First-principles data

We ran r2SCAN ΔSCF on r2SCAN+rVV10 geometries on a Cl atom (bonded to 3 La of the surface) of reacted SiMe3Cl (split into C3H9Si (on O) and Cl (on La)) on La₂O₃(0001) (hexagonal phase, clean surface) (surface coverage 0.83 nm⁻²) (remark: its lab check passed, but had no case like this; other products may be lower; a little less sure, as it converged slowly) and found that its E_B(Cl 2p3/2) (adsorbate-free surface E_vac = 0, calibrated to one experimental line) is 202.37 eV.